TiSSe (space group P2/m, monoclinic) by PET-OMat-S (machine-learned potential) (remark: doubtful: it includes the strain energy of another functional's geometry) => formation energy -1.19 eV per atom
Pd2Pt2GeSi3 (space group Pm, monoclinic) by PET-OMat-S (machine-learned potential) => formation energy -0.57 eV per atom
Ca2AgInO4 (space group P4/mmm, tetragonal) by DFT-r2SCAN (remark: doubtful: it includes the strain energy of another functional's geometry) => formation energy -1.86 eV per atom
CdSnO3 (space group Pnma) by SevenNet-0 (machine-learned potential) => formation energy -1.45 eV per atom